[DFT (r2SCAN)] orthorhombic Co1 Ge2 Yb1 [Cmcm]: width of the hyperbolic region = 0.00 eV, mean imaginary dielectric constant ε₂ due to interband transitions at wavelengths of 800 to 2500 nm = 32
[DFT (r2SCAN)] trigonal Cu2 Ga2 Mg1 Sr1 [P-3m1]: width of the hyperbolic region = 0.76 eV, mean imaginary dielectric constant ε₂ due to interband transitions at wavelengths of 800 to 2500 nm = 20
[DFT (r2SCAN)] monoclinic Ca3 N2 Sn2 [P21/m]: width of the hyperbolic region = 1.30 eV, mean imaginary dielectric constant ε₂ due to interband transitions at wavelengths of 800 to 2500 nm = 3.6
[r²SCAN+rVV10] tetragonal Ba2 Te3 [I41/amd]: width of the hyperbolic region = 1.03 eV, mean imaginary dielectric constant ε₂ due to interband transitions at wavelengths of 800 to 2500 nm = 5.1